compound & system & method & remark & result \\
\hline
the first transition state in the aqueous cleavage of the Si-Si bond of SiF3-Si(SiH3)2GeH3 (a cluster model of SiGe) by HF & 3 further explicit waters, etchant at 1 mol/L, associative path; at this point: Si-F forms and H transfer & ωB97M-V/SMD//B3LYP-D4 & - & Si(central)–Si(leaving) Wiberg index 0.92; IAO-derived charge of the silicon center 1.69 e; IAO partial charge of the leaving silicon atom -0.21 e; Si-F Wiberg bond order (forming bond) 0.13 \\
pristine Cu(111) & C atom (in C2H6N; bonded to 3 H and N; one of 2 alike) of the adsorbed product of the step Ta(NMe2)5 → Ta(NMe2)4* + NMe2*, θ = 1.14 nm⁻² & r2SCAN+rVV10 & the product may have lower forms & C–H bond length 1.10 Å; C–N bond length 1.46 Å; z − z(top heavy atom of the adsorbate-free surface) 2.6 Å \\
pristine Ta(110) & ordered monolayer of the phosphonic acid C7H9O3P (R-PO(OH)2 → RPO3H* + ½ H2, R = benzyl) & rev-vdW-DF2 & not checked against measurements; a small difference, which magnifies errors & reaction energy ΔEr per molecule inserted into the monolayer (from 3.72 to 4.35 molecules/nm², negative if downhill) -2.7 eV; reaction energy ΔEr per molecule inserted into the monolayer (from 4.35 to 5.21 molecules/nm², negative if downhill) -0.1 eV \\
amorphous HfO2 surface with 6.7 OH per square nanometre & recoil ejection of Hf(OH) from the surface, single-trajectory MD, 21.96 eV recoil of the whole Hf(OH) group along the outward surface normal, 5 Hf-O bonds to the surface, Hf 3.64 Å below the highest atom, 1.19 nm² cell, 0 K, departing fragment including ligands taken along by the kicked atoms and excluding any that broke off & r2SCAN molecular dynamics & may be off, as the trajectory didn't conserve energy well; a learned potential made the glass & perpendicular kinetic energy of the ejecting fragment, t = 11.8 fs 20.09 eV; perpendicular kinetic energy of the ejecting fragment, t = 23.8 fs 16.78 eV; perpendicular kinetic energy of the ejecting fragment, t = 35.8 fs 13.59 eV; perpendicular kinetic energy of the ejecting fragment, t = 50.8 fs 10.64 eV; perpendicular kinetic energy of the ejecting fragment, t = 65.8 fs 9.50 eV; perpendicular kinetic energy of the ejecting fragment, t = 83.31 fs 7.89 eV \\